Computed values

With DFT-r2SCAN, we obtain for rhombohedral MgGeO3 [#155] (+1.6% biaxial strain in the (11-20) plane) a strain energy of 5.385 meV/atom and an average in-plane normal stress (+ tensile, − compressive) of 5.848 GPa.
Calculations on hexagonal NaAuTe [#194] (+0.5% uniaxial strain along [0001]) with MACE-MPA-0 (machine-learned potential) yield a strain energy of 0.050 meV/atom and a uniaxial tensile stress (negative in compression) of 0.117 GPa.
Calculations on monoclinic In4Ga2P3Sb3 [#8] (-1.6% biaxial strain in the (001) plane) with LAK yield a strain energy of 4.589 meV/atom and an average in-plane normal stress (+ tensile, − compressive) of -1.626 GPa.
Calculations on orthorhombic Ti2W5 [#69] (+2% uniaxial strain along [100], other dimensions held) with PET-OMAD-S (machine-learned potential) yield a strain energy of 6.323 meV/atom and a uniaxial tensile stress (negative in compression) of 6.362 GPa.